## BiBr3 (bismuth(III) bromide) (space group P21/c)
r2SCAN+D4 results
minimum energy spacing between the highest and second-highest valence bands near the band edge: 0.00 eV
smallest principal effective mass of holes: 2.45 m₀
maximum eigenvalue of the hole effective-mass tensor: 12.11 m₀
energy separation between the highest and second-highest valence bands at the VBM k-point: 0.10 eV
mean in-plane effective mass of electrons me*: 0.52 m₀

## BrHg2 (space group C2/m)
r2SCAN+D4 results
minimum energy spacing between the highest and second-highest valence bands near the band edge: 1.92 eV
smallest principal effective mass of holes: 0.11 m₀
maximum eigenvalue of the hole effective-mass tensor: 2.21 m₀
energy separation between the highest and second-highest valence bands at the VBM k-point: 2.04 eV
average in-plane mh*: 0.22 m₀

## β-platinous iodide (space group P21/c)
r2SCAN+D4 results
minimum energy spacing between the highest and second-highest valence bands near the band edge: 0.00 eV
smallest principal effective mass of holes: 1.55 m₀
maximum eigenvalue of the hole effective-mass tensor: 5.17 m₀
energy separation between the highest and second-highest valence bands at the VBM k-point: 0.18 eV
limited DOS effective mass of electrons: 2.62 m₀

## Al3CN3Si (space group Pmn21)
r2SCAN+D4 results
minimum energy spacing between the highest and second-highest valence bands near the band edge: 0.00 eV
smallest principal effective mass of holes: 0.37 m₀
energy separation between the highest and second-highest valence bands at the VBM k-point: 0.08 eV

## double perovskite CrFeLa2O6 (space group R-3)
r2SCAN+U results
minimum energy spacing between the highest and second-highest valence bands near the band edge: 0.03 eV
smallest principal effective mass of holes: 3.78 m₀
maximum eigenvalue of the hole effective-mass tensor: 4.89 m₀
energy separation between the highest and second-highest valence bands at the VBM k-point: 0.16 eV

## CdS4Sb2 (space group C2/m)
r2SCAN+D4 results
minimum energy spacing between the highest and second-highest valence bands near the band edge: 0.15 eV
smallest principal effective mass of holes: 0.61 m₀
maximum eigenvalue of the hole effective-mass tensor: 4.38 m₀
energy separation between the highest and second-highest valence bands at the VBM k-point: 0.41 eV

## calcite-type chromium orthoborate
r2SCAN+U+rVV10 results
minimum energy spacing between the highest and second-highest valence bands near the band edge: 0.20 eV
smallest principal effective mass of holes: 1.84 m₀
maximum eigenvalue of the hole effective-mass tensor: 4.41 m₀
energy separation between the highest and second-highest valence bands at the VBM k-point: 0.39 eV

## Au2SO4 (aurous sulfate) (space group Ccce)
r2SCAN+D4 results
minimum energy spacing between the highest and second-highest valence bands near the band edge: 0.59 eV
smallest principal effective mass of holes: 0.30 m₀
maximum eigenvalue of the hole effective-mass tensor: 3.32 m₀
energy separation between the highest and second-highest valence bands at the VBM k-point: 0.78 eV
average in-plane mh*: 0.45 m₀

## CuHgIS (space group Pmc21)
r2SCAN+D4 results
minimum energy spacing between the highest and second-highest valence bands near the band edge: 0.00 eV
smallest principal effective mass of holes: 0.39 m₀
maximum eigenvalue of the hole effective-mass tensor: 14.3 m₀
energy separation between the highest and second-highest valence bands at the VBM k-point: 0.21 eV

## IMnO6Tl (space group P312)
r2SCAN+U results
minimum energy spacing between the highest and second-highest valence bands near the band edge: 0.32 eV
smallest principal effective mass of holes: 0.34 m₀
maximum eigenvalue of the hole effective-mass tensor: 1.51 m₀
energy separation between the highest and second-highest valence bands at the VBM k-point: 0.44 eV

## tetragonal silver monoiodide
r2SCAN+D4 results
minimum energy spacing between the highest and second-highest valence bands near the band edge: 0.00 eV
smallest principal effective mass of holes: 0.72 m₀
maximum eigenvalue of the hole effective-mass tensor: 0.93 m₀
energy separation between the highest and second-highest valence bands at the VBM k-point: 0.00 eV
mean in-plane effective mass of electrons me*: 0.25 m₀

## Br4MnRb2 (space group I4/mmm)
r2SCAN+U+rVV10 results
minimum energy spacing between the highest and second-highest valence bands near the band edge: 0.15 eV
smallest principal effective mass of holes: 2.00 m₀
maximum eigenvalue of the hole effective-mass tensor: 4.20 m₀
energy separation between the highest and second-highest valence bands at the VBM k-point: 0.27 eV

## Ag2I6Te (space group P-31m)
r2SCAN+D4 results
minimum energy spacing between the highest and second-highest valence bands near the band edge: 0.00 eV
smallest principal effective mass of holes: 1.33 m₀
maximum eigenvalue of the hole effective-mass tensor: 1.72 m₀
energy separation between the highest and second-highest valence bands at the VBM k-point: 0.17 eV
average in-plane mh*: 1.33 m₀
energy separation between the CBM and the opposite-spin conduction band edge: 0.00 eV

## CI2Lu2 (space group R-3m)
r2SCAN+D4 results
minimum energy spacing between the highest and second-highest valence bands near the band edge: 0.00 eV
smallest principal effective mass of holes: 0.43 m₀
maximum eigenvalue of the hole effective-mass tensor: 4.96 m₀
energy separation between the highest and second-highest valence bands at the VBM k-point: 0.00 eV
mean in-plane effective mass of electrons me*: 0.33 m₀

## PtS (space group P42/mmc)
r2SCAN+D4 results
minimum energy spacing between the highest and second-highest valence bands near the band edge: 0.00 eV
smallest principal effective mass of holes: 0.60 m₀
maximum eigenvalue of the hole effective-mass tensor: 2.76 m₀
energy separation between the highest and second-highest valence bands at the VBM k-point: 0.00 eV
limited DOS effective mass of electrons: 1.15 m₀

## BiLiS2 (space group Fd-3m)
r2SCAN+D4 results
minimum energy spacing between the highest and second-highest valence bands near the band edge: 0.00 eV
smallest principal effective mass of holes: 1.49 m₀
maximum eigenvalue of the hole effective-mass tensor: 1.49 m₀
energy separation between the highest and second-highest valence bands at the VBM k-point: 0.56 eV
maximum electron or hole effective mass over all directions: 1.49 m₀

## AsI3 (arsenous iodide) (space group P63/mmc)
r2SCAN+D4 results
minimum energy spacing between the highest and second-highest valence bands near the band edge: 0.12 eV
smallest principal effective mass of holes: 0.75 m₀
maximum eigenvalue of the hole effective-mass tensor: 6.92 m₀
energy separation between the highest and second-highest valence bands at the VBM k-point: 0.37 eV
limited DOS effective mass of electrons: 3.85 m₀

## ZnGa5Se6 (space group P-3m1)
r2SCAN+D4 results
minimum energy spacing between the highest and second-highest valence bands near the band edge: 0.12 eV
smallest principal effective mass of holes: 0.32 m₀
maximum eigenvalue of the hole effective-mass tensor: 1.65 m₀
energy separation between the highest and second-highest valence bands at the VBM k-point: 0.39 eV
energy separation between the CBM and the opposite-spin conduction band edge: 0.00 eV
depth of the highest opposite-spin valence state below the valence band maximum: 0.00 eV

## F2FeOTl (space group P4/mmm)
r2SCAN meta-GGA results
minimum energy spacing between the highest and second-highest valence bands near the band edge: 0.00 eV

## AuH2Li3O2 (space group Pmmn)
r2SCAN+D4 results
minimum energy spacing between the highest and second-highest valence bands near the band edge: 0.00 eV
smallest principal effective mass of holes: 0.18 m₀
energy separation between the highest and second-highest valence bands at the VBM k-point: 0.00 eV
ratio of largest to smallest in-plane hole effective mass: 277.8
hole effective mass along the lightest in-plane direction: 0.18 m₀

## CuHgSCl (space group Pmma)
r2SCAN+D4 results
minimum energy spacing between the highest and second-highest valence bands near the band edge: 0.00 eV
smallest principal effective mass of holes: 0.42 m₀
maximum eigenvalue of the hole effective-mass tensor: 16.67 m₀
energy separation between the highest and second-highest valence bands at the VBM k-point: 0.05 eV
ratio of maximum to minimum in-plane electron effective mass: 2.1
lightest in-plane electron effective mass: 0.31 m₀

## 1T-zirconium disulphide
r2SCAN+D4 results
minimum energy spacing between the highest and second-highest valence bands near the band edge: 0.07 eV
smallest principal effective mass of holes: 0.38 m₀
maximum eigenvalue of the hole effective-mass tensor: 2.47 m₀
energy separation between the highest and second-highest valence bands at the VBM k-point: 0.46 eV
mean in-plane effective mass of electrons me*: 0.56 m₀

## AsGa3Se2 (space group P3m1)
r2SCAN+D4 results
minimum energy spacing between the highest and second-highest valence bands near the band edge: 0.26 eV
smallest principal effective mass of holes: 0.11 m₀
maximum eigenvalue of the hole effective-mass tensor: 1.51 m₀
energy separation between the highest and second-highest valence bands at the VBM k-point: 0.36 eV
energy separation between the CBM and the opposite-spin conduction band edge: 0.00 eV
depth of the highest opposite-spin valence state below the valence band maximum: 0.00 eV

## Lu2CCl2 (space group R-3m)
r2SCAN+D4 results
minimum energy spacing between the highest and second-highest valence bands near the band edge: 0.00 eV
smallest principal effective mass of holes: 1.66 m₀
energy separation between the highest and second-highest valence bands at the VBM k-point: 0.00 eV
mean in-plane effective mass of electrons me*: 0.35 m₀

## IScTe (space group Pmmn)
r2SCAN+D4 results
minimum energy spacing between the highest and second-highest valence bands near the band edge: 0.26 eV
smallest principal effective mass of holes: 0.21 m₀
maximum eigenvalue of the hole effective-mass tensor: 9.97 m₀
energy separation between the highest and second-highest valence bands at the VBM k-point: 0.31 eV
average in-plane mh*: 0.28 m₀
energy separation between the CBM and the opposite-spin conduction band edge: 0.00 eV

## BiHOS (space group P21)
r2SCAN+D4 results
minimum energy spacing between the highest and second-highest valence bands near the band edge: 0.49 eV
smallest principal effective mass of holes: 0.67 m₀
maximum eigenvalue of the hole effective-mass tensor: 1.08 m₀
energy separation between the highest and second-highest valence bands at the VBM k-point: 1.02 eV

## α-mercury(I) molybdate
r2SCAN+D4 results
minimum energy spacing between the highest and second-highest valence bands near the band edge: 0.63 eV
smallest principal effective mass of holes: 0.43 m₀
maximum eigenvalue of the hole effective-mass tensor: 1.12 m₀
energy separation between the highest and second-highest valence bands at the VBM k-point: 0.84 eV
average in-plane mh*: 0.57 m₀

## CuI (copper monoiodide) (space group R-3m)
r2SCAN+D4 results
minimum energy spacing between the highest and second-highest valence bands near the band edge: 0.00 eV
smallest principal effective mass of holes: 0.54 m₀
energy separation between the highest and second-highest valence bands at the VBM k-point: 0.00 eV
mean in-plane effective mass of electrons me*: 0.26 m₀
measured: CuI (γ, F-43m): hole mass 1.4 m_e

## PtBr2 (space group Pnnm)
r2SCAN+D4 results
minimum energy spacing between the highest and second-highest valence bands near the band edge: 0.07 eV
smallest principal effective mass of holes: 1.14 m₀
maximum eigenvalue of the hole effective-mass tensor: 3.09 m₀
energy separation between the highest and second-highest valence bands at the VBM k-point: 0.27 eV
limited DOS effective mass of electrons: 1.25 m₀

## 2H-molybdenum sulfoselenide (space group P63mc)
r2SCAN+D4 results
minimum energy spacing between the highest and second-highest valence bands near the band edge: 0.32 eV
smallest principal effective mass of holes: 0.77 m₀
maximum eigenvalue of the hole effective-mass tensor: 1.07 m₀
energy separation between the highest and second-highest valence bands at the VBM k-point: 0.78 eV
average in-plane mh*: 0.77 m₀

## BiLiO2 (space group Pnma)
r2SCAN+D4 results
minimum energy spacing between the highest and second-highest valence bands near the band edge: 0.00 eV
smallest principal effective mass of holes: 0.33 m₀
maximum eigenvalue of the hole effective-mass tensor: 20.88 m₀
energy separation between the highest and second-highest valence bands at the VBM k-point: 0.02 eV
average in-plane mh*: 0.47 m₀

## gamma-germanium(II) selenide (space group P63mc)
r2SCAN+D4 results
minimum energy spacing between the highest and second-highest valence bands near the band edge: 0.52 eV
smallest principal effective mass of holes: 0.40 m₀
maximum eigenvalue of the hole effective-mass tensor: 0.66 m₀
energy separation between the highest and second-highest valence bands at the VBM k-point: 1.05 eV
mean in-plane effective mass of electrons me*: 0.26 m₀